Computed values

compound, space group, system, theory, remark, result
"amorphous mixed oxide of indium, gallium and zinc in the atomic proportions 3:2:1", -, "In atom (with a share of the trapped electrons; neighbours O at 2.10, 2.16 and 2.22 Å; nearest metal In at 2.90 Å; 1.87 Å from the defect) at an O vacancy (charge 0; the missing O was bonded to 3 In; nearest metals In at 1.9 Å, In at 1.9 Å, In at 2.5 Å, In at 3.0 Å and Ga at 3.4 Å)", HSE06 ΔSCF on r2SCAN geometries, not checked against measurements; a learned potential made the glass, In 3d core-level binding energy shift relative to the In average in the defect-free film -0.12 eV
niobium disilicide, P6_222, "C40 structure, (0001)[01-10] shear, all other stress components relaxed", r²SCAN, -, true shear stress τ at γ = 24.5% 19.0 GPa